{"formula": "ZB AlN containing 4.17% lithium and 4.17% vanadium (cation basis)", "case": "stress-free, one quasi-random Al44Li2V2N48 cell", "xc": "r2SCAN+rVV10", "effective coordination number of N": 3.9, "mean bond length of N [Å]": 1.887}
{"formula": "gaseous YCl(SMe)", "case": "name: chloro(methanethiolato)yttrium", "xc": "ωB97M-V//ωB97X-D3(BJ)", "remark": "not checked against measurements", "adiabatic ionization energy [eV]": 6.10}
{"formula": "w-ZnO:Cd with Cd at 50% of cation sites", "case": "stress-free, one quasi-random Zn24Cd24O48 cell, uniform polarization reversal through the layered hexagonal structure", "xc": "HSE06 on r2SCAN+rVV10 geometries", "theoretical band gap (at the transition state) [eV]": 1.7}
{"formula": "gas-phase ion-pair process e⁻ + Sc(NH₂)₃ → Sc(NH₂)₂⁺ + NH₂⁻ + e⁻", "xc": "CCSD(T)//ωB97X-D3(BJ)", "remark": "not checked against measurements", "thermochemical threshold energy at 0 K [eV]": 9.57}
{"formula": "vacuum-separated Hf₀.₅Zr₀.₅O₂ (1̄11) slab containing 5 cation layers and constructed from the monoclinic structure (space group P21/c)", "case": "Hf and Zr in alternate planes, with 1 × (O added as a peroxide) on each face per 44 Å² cell", "xc": "r2SCAN on r2SCAN+rVV10 geometries", "remark": "not checked against measurements", "surface energy (mean of both faces, relative to the crystal and free O2 at 0 K) [J/m²]": 1.3, "energy relative to the bulk monoclinic (P21/c) phase and free O2 at 0 K [meV per cation]": 354.6, "energy change from the bare film (per O added as a peroxide, taking up O2, negative if favorable) [eV]": 0.263, "magnitude of the difference between its faces' vacuum levels [eV]": 0.03}
{"formula": "Y_Hf–V_O complex at the 180° (010) domain wall in orthorhombic Pca2_1 Hf₀.₅Zr₀.₅O₂", "case": "with the tetragonal pattern kept and the polar layers in register, cations ordered in planes that alternate along c, charge +1, defect at (0, 0, 0) and (0.25, -0.25, -0.25) of the non-polar parent's cell, 3-fold O site, one defect per 53 Å² of wall, wall moving with oxygen staying in its cation tetrahedron", "xc": "r2SCAN+rVV10", "remark": "not checked against measurements", "barrier for the same area of wall without the defect [eV]": 0.141}
{"formula": "amorphous In-Ga-Zn oxide (In:Ga:Zn = 1:1:2)", "case": "Ga atom (bonded to 4 O at 1.82 to 1.86 Å), defect-free, quenched sample 2", "xc": "LAK on r2SCAN geometries", "remark": "such values missed their lab check; a learned potential made the glass", "quadrupole coupling C_Q of ⁷¹Ga [MHz]": 17.5}
{"formula": "InP (indium(III) phosphide)", "sg": "F4̄3m, No. 216", "case": "Be_In at the In core of the 30° Shockley partial dislocation, Burgers vector 1/6⟨112⟩, line along ⟨110⟩, glide plane (111), core structure: glide set, with its core atoms paired along the line, one defect per 16.7 Å of line", "xc": "dielectric-dependent r2SCAN hybrid on r2SCAN geometries", "remark": "the same calculation in r2SCAN missed its lab check in Si; includes the potential of a charged line, which depends on the cell", "binding energy to the dislocation (positive if they attract, Fermi level 65% of the way up the gap, charge +1 at the core and -1 in the bulk) [eV]": 0.69}
{"formula": "O-deficient, Gd-doped monoclinic ZrO₂ (P21/c), 6.25% of cation sites holding Gd and 1.56% of O sites empty for charge neutrality", "case": "stress-free, one quasi-random Zr30Gd2O63 cell", "xc": "r2SCAN+rVV10", "monoclinic angle [degrees]": 99.1, "volume per cation site [Å³]": 35.63}
{"formula": "CH₃NH* dissociation into CH₃* and NH* on Ni(111)", "xc": "RPBE//rev-vdW-DF2", "remark": "not checked against measurements", "reaction energy (each species adsorbed separately) [eV]": -0.18}
{"formula": "gas-phase ion-pair formation e⁻ + Al(NMe2)2 → Al(NMe2)⁺ + NMe2⁻ + e⁻", "xc": "ωB97M-V//ωB97X-D3(BJ)", "remark": "not checked against measurements; unsure, as CCSD(T) disagrees", "thermochemical threshold energy at 0 K [eV]": 9.04}
{"formula": "intermediate in the gas-phase ligand-exchange reaction NbF₅ + Al(CH₃)₂Cl → NbClF₄ + Al(CH₃)₂F", "case": "singlet, with both the old and the new bonds", "xc": "ωB97X-D3(BJ)", "entropy at 298 K and 1 bar relative to the separated reactants [J/(mol K)]": -176.0, "total Hirshfeld charge on the first reactant's atoms [e]": -0.02}
{"formula": "bare W(110) versus amorphous SiO2 with 4.1 OH per nm²", "case": "initial uptake of (cyclopentadienyl)tris(dimethylamido)hafnium after the inhibitor aniline (100 Pa; a full layer wherever it stays), precursor at 10 Pa", "xc": "transition-state theory on optB88-vdW//r2SCAN+rVV10 (no better than guessing on published processes)", "remark": "r2SCAN+rVV10 missed its lab check on sticking probabilities; first steps on ideal surfaces, not a film's selectivity; one patch of a glass that a learned potential made; the slab has a lower form; this approach missed its lab check on selectivity; uptake on W(110) is rough", "log10 of the uptake rate on W(110) over that on SiO2 (150 °C)": -4.7, "log10 of the uptake rate on W(110) over that on SiO2 (250 °C)": -5.9, "log10 of the uptake rate on W(110) over that on SiO2 (350 °C)": -6.7}
{"formula": "monoclinic hafnia", "sg": "P2₁/c, No. 14", "case": "W-for-Hf substitution (WHf), in its lowest form at each charge", "xc": "HSE06", "remark": "the supercell may bias an open shell's anisotropy; not checked against measurements", "lowest principal value of the elastic dipole (positive if it expands the crystal) (charge +1, Fermi level at the valence band top) [eV]": -10.1, "middle principal value of the elastic dipole (positive if it expands the crystal) (charge +1, Fermi level at the valence band top) [eV]": -5.1, "highest principal value of the elastic dipole (positive if it expands the crystal) (charge +1, Fermi level at the valence band top) [eV]": -3.0}
{"formula": "wurtzite AlN (0001) film sandwiched between short-circuited LaO-terminated LaNiO₃(001) electrodes", "case": "8 cation planes thick, cubic perovskite LaNiO3 strained to fit the film, abrupt single-domain model", "xc": "r2SCAN+rVV10", "remark": "not checked against measurements; an electrode reconstructed", "out-of-plane strain in the film's middle (relative to the bulk at the same in-plane lattice) [%]": -1.4}
{"formula": "pair of neutral Tc and Cs atoms in vacuum", "case": "lowest electronic state found, head-on collision, by centre-of-mass energy", "xc": "scalar-relativistic LDA", "remark": "not checked against measurements", "distance of closest approach (at 1000 eV) [Å]": 0.714, "distance of closest approach (at 3000 eV) [Å]": 0.515}